Crystal	Case	Functional	Remark	Activation energy E_a (reference: reactants adsorbed separately) [eV]
the reaction NH2* + O* → NH* + OH* on Si/Ti-terminated C54-TiSi2(131) (axes a < b < c)	-	r2SCAN+rVV10//rev-vdW-DF2	the same calculation in rev-vdW-DF2 missed its lab check; a much lower path may exist	1.63
*Al(CH3)2Cl2 + *NiCl → *Al(CH3)Cl2 + *Ni(CH3)Cl on Al-terminated NiAl(100)	-	RPBE//rev-vdW-DF2	the saddle is only one stage's, and another may be higher; DFT didn't follow the whole path	0.57
reaction RuCl2(CO)3* + H* → RuCl(CO)3* + HCl* on Ru/Si-terminated CsCl-type RuSi(110) precovered with 10.3 H per nm²	0.97 nm² cell	RPBE//rev-vdW-DF2	an adsorbed state may be short-lived	1.08
surface reaction WCl5* + Si* ⟶ WCl4* + SiCl* over Si-terminated tetragonal WSi2(112) with 14.5 nm⁻² of preadsorbed Si	1.24 nm² cell	optB88-vdW//rev-vdW-DF2	the same calculation in rev-vdW-DF2 missed its lab check on clean surfaces' barriers; the barrier may be too high, as the path starts above the reactants' lowest state; the surface itself rearranges; the search may have missed a lower arrangement of the layer; the path may rise further; only an estimate, as no saddle converged; further bonds break past the saddle	1.62
reaction of adsorbed cyclo[C(O)CHCH2CHCHCHCHCH] with adsorbed O to adsorbed cyclo[C(O)CCH2CHCHCHCHCH] and OH on Rh(100)	-	rev-vdW-DF2	this method missed its lab check	0.99
WO(OH)Cl2* + H* → WOCl2* + H2O* on W(110)	-	r2SCAN+rVV10//rev-vdW-DF2	the same calculation in rev-vdW-DF2 missed its lab check; the path's real top is probably higher; only an estimate, as no saddle converged; further bonds break past the saddle	1.30